First-principles data

Q: What does MS-B86bl give for Sc4SbTe3 (Cmmm)?
A: The density of states within about 0.4 eV of the Fermi level is 0.604 states/eV per atom.

Task: estimate the optB88-vdW result for CaZn (P4/mmm).
Answer: density of states within about 0.4 eV of the Fermi level 0.636 states/eV per atom

Task: estimate the HSE06 result for Ta6CrOsRu4 (Immm) (pressure: 1.5 GPa).
Answer: density of states within about 0.4 eV of the Fermi level 0.626 states/eV per atom

Task: estimate the r²SCAN result for SnPbGe2 (Cm).
Answer: density of states within about 0.4 eV of the Fermi level 0.102 states/eV per atom and energy relative to the Pmc21 order 3.197 meV/atom